Formula	Space group	Functional	Result
NaInSnO4	No. 62	r2SCAN+rVV10	energy separation to the next band at the valence band maximum 0.01 eV; minimum CB to CB+1 separation ΔE_min around the CBM 1.61 eV; closest approach in energy of the top valence band to the next lower band around the VBM 0.00 eV; energy of the lowest opposite-spin conduction state above the conduction band minimum 0.00 eV; depth of the highest opposite-spin valence state below the valence band maximum 0.00 eV
Rb2HgF4	No. 139	DFT (r2SCAN)	energy separation to the next band at the valence band maximum 0.23 eV; minimum CB to CB+1 separation ΔE_min around the CBM 3.74 eV; closest approach in energy of the top valence band to the next lower band around the VBM 0.16 eV
Li2PbF6	P-31m	r2SCAN+rVV10	energy separation to the next band at the valence band maximum 0.24 eV; closest approach in energy of the top valence band to the next lower band around the VBM 0.00 eV; energy of the lowest opposite-spin conduction state above the conduction band minimum 0.00 eV; depth of the highest opposite-spin valence state below the valence band maximum 0.00 eV
PbInF7	P-1	r2SCAN+rVV10	energy separation to the next band at the valence band maximum 0.14 eV; minimum CB to CB+1 separation ΔE_min around the CBM 1.79 eV; closest approach in energy of the top valence band to the next lower band around the VBM 0.04 eV; energy of the lowest opposite-spin conduction state above the conduction band minimum 0.00 eV; depth of the highest opposite-spin valence state below the valence band maximum 0.00 eV
Ga2SnO4Cl2	No. 12	r2SCAN+rVV10	energy separation to the next band at the valence band maximum 0.24 eV; minimum CB to CB+1 separation ΔE_min around the CBM 2.21 eV; closest approach in energy of the top valence band to the next lower band around the VBM 0.06 eV
MgZn2F6	No. 162	r2SCAN+rVV10	energy separation to the next band at the valence band maximum 0.28 eV; closest approach in energy of the top valence band to the next lower band around the VBM 0.00 eV; energy of the lowest opposite-spin conduction state above the conduction band minimum 0.00 eV; depth of the highest opposite-spin valence state below the valence band maximum 0.00 eV